Computed values

Within HISS, the AlFeMnNb(110) surface (F-43m, #216) (4.2 Å thin film) is found to have a calculated bandgap energy of 0.0 eV.
Within MACE-MPA-0 (machine-learned potential), the (11-20) surface of La2AgSi3 (P-6m2) (6.3 Å film) is found to have a surface energy per unit area of 1.0 J m-2.
Within TASK, the AgAsO3(110) surface (C2/m, #12) (16.3 Å thin film) is found to have a calculated direct gap E_g,dir of 1.616 eV.
Within GGA-PBEsol, a substitutional Pt impurity at the Ni site (next to 4 Cu and 8 Ni) in Co3CuNi4 (P4mm, #99) (6.25% Pt substitution) is found to have an average DOS within approximately ±0.4 eV of the Fermi level of 1.193 states/eV per atom, a degree of spin polarisation around E_F of -59.43 %, a net spin magnetic moment per cell of 28.95 μ_B and a maximum atom-resolved spin moment of 1.739 μ_B.
Ag2Se4W (I-42m, #121) was studied in vdW-DF3-opt1, where its m_h* (harmonic average over directions) equals 0.681 m_e.
BaMo2O6 (P-31m, #162) was studied in SOGGA, where its average DOS within approximately ±0.4 eV of the Fermi level equals 0.455 states/eV per atom, its degree of spin polarisation around E_F equals 52.64 % and its maximum atom-resolved spin moment equals 0.878 μ_B.
the CeRuSn(001) surface (C2/m, #12) (14.4 Å thin film) was studied in r2SCAN+rVV10, where its average DOS within approximately ±0.2 eV of the Fermi level equals 0.868 states/eV per atom.
the Ag3Cu(11-20) surface (P-6m2, #187) (7.0 Å thin film) was studied in HSE06 (remark: doubtful: the cells may differ in a second way, such as a distortion that only some of them made, so their differences needn't come from the stated change), where its electron work function equals 4.2 eV.
A 2D slab of MoS6SnW (Cm, #8) (1 monolayer) was studied in HSE06+D3, where its conduction band minimum below the vacuum level equals 5.2 eV.
the S3SnSr2(001) surface (C2/c, #15) (4.0 Å thin film) was studied in optB88-vdW, where its conduction band minimum below the vacuum level equals 3.0 eV.
A 2D slab of Br6Li2Pt (P-31m, #162) (2-layer-thick film) was studied in HSE06+D3, where its cleavage energy E_cl equals 0.1 J m-2.
Within r²SCAN, the Mo3TaW(010) surface (Cm, #8) (8.9 Å thin film) is found to have an average DOS within approximately ±0.2 eV of the Fermi level of 0.722 states/eV per atom.